Task: estimate the DFT-r2SCAN result for a Zn atom (bonded to 5 O; 3.12 Å from the defect) at an O vacancy (charge 0; the missing O was bonded to 4 Zn; nearest metals Zn at 1.6 Å, Zn at 1.7 Å, Zn at 1.9 Å, Zn at 2.4 Å and Zn at 3.1 Å) in amorphous Ga-Zn-O with Ga:Zn = 1:5 (remark: such values missed their lab check; a learned potential made the glass).
Answer: ⁶⁷Zn NQCC (C_Q) -14.8 MHz and EFG asymmetry parameter η 0.17